Computed values

compound & symmetry & case & functional & remark & result \\
\hline
Co & P6₃/mmc & (0001) equi-biaxial tensile straining with free Poisson relaxation perpendicular to the plane & PBEsol & - & total magnetic moment of the 2-atom cell at 0% biaxial strain 3.14 Bohr magnetons; total magnetic moment of the 2-atom cell at 0.8% biaxial strain 3.15 Bohr magnetons; total magnetic moment of the 2-atom cell at 2% biaxial strain 3.17 Bohr magnetons; total magnetic moment of the 2-atom cell at 4% biaxial strain 3.19 Bohr magnetons; total magnetic moment of the 2-atom cell at 6% biaxial strain 3.23 Bohr magnetons; total magnetic moment of the 2-atom cell at 8% biaxial strain 3.27 Bohr magnetons \\
Ni & Fm3̄m & under uniaxial tension along [111], all other stress components relaxed & PBEsol & past the first instability in PBEsol & magnetic moment per 1-atom cell at 15% tensile strain 0.64 Bohr magnetons; magnetic moment per 1-atom cell at 17.5% tensile strain 0.64 Bohr magnetons; magnetic moment per 1-atom cell at 20% tensile strain 0.64 Bohr magnetons; magnetic moment per 1-atom cell at 22.5% tensile strain 0.64 Bohr magnetons; magnetic moment per 1-atom cell at 25% tensile strain 0.65 Bohr magnetons; magnetic moment per 1-atom cell at 27.5% tensile strain 0.65 Bohr magnetons \\